Computed values

Crystal & System & Theory & Shortest Si–Co bond length [Å] & d_max(Si–Co) [Å] & Smallest bond length d(Si–Si) [Å] & d_max(Si–Si) [Å] & Si–N bond length to the adsorbate [Å] \\
\hline
bare CoSi2(111), ending in a Si-Co-Si trilayer & surface Si atom (bonded to 3 Co and 3 Si, and to N of the adsorbate; 0.1 Å below the adsorbate-free surface's top heavy atom) beside intact adsorbed MeNH2, coverage 0.91 per nm² & r2SCAN+rVV10 & 2.27 & 2.29 & 2.56 & 2.58 & 1.94 \\